We ran ωB97M-V/SMD//B3LYP-D4 on the aqueous cleavage of the Si-C bond of Si(OH)3-CH2NH2 (a cluster model of a low-k film, as made or after a plasma) by HF (with 3 extra explicit water molecules and 1 M etchant, via an associative route) (remark: this method missed its lab check) and found that its E_el(reactant complex) − E_el(separated reactants) is -102.0 kJ mol⁻¹, its electronic energy of TS1 (Si–F bond formation) relative to the isolated reactants is -82.0 kJ mol⁻¹, its electronic energy of the intermediate (IM, adduct) relative to the separated-reactant asymptote is -103.0 kJ mol⁻¹, its electronic energy of the second transition state (Si–C bond breaking with hydrogen transfer) with respect to the isolated reactants is 10.4 kJ mol⁻¹ and its electronic energy ΔE of the product complex referenced to the free reactants is -194.4 kJ mol⁻¹.